crystal & space group & functional & result \\
\hline
Fr2SeF6 & P-3m1, no. 164 & r2SCAN & Se 4p electron count per atom (filled states) 1.7; Se 4p-band center vs. VBM (occupied states) -6.22 eV; F 2p electron count per atom (filled states) 5.5; F 2p-band center vs. VBM (occupied states) -3.12 eV \\
Sr6AsP2I3 & C2/m & r²SCAN+rVV10 & mean net atomic charge of Sr from Bader analysis 1.45 e; mean net atomic charge of As from Bader analysis -2.02 e; mean net atomic charge of P from Bader analysis -2.05 e; mean net atomic charge of I from Bader analysis -0.86 e \\
Sc5HfPd6 & Immm & r2SCAN & G-modulus 37.7 GPa; tensile modulus 103 GPa; ν 0.36; crystallographic density Dx 8.01 g/cm^3; bulk modulus (K) 124 GPa; Ranganathan–Ostoja-Starzewski anisotropy index 0.12 \\
VWRu & P4/nmm, no. 129 & r2SCAN & real part ε1 of the complex permittivity for 633 nm light -5.8; imaginary part of the dielectric function at 633 nm 39 \\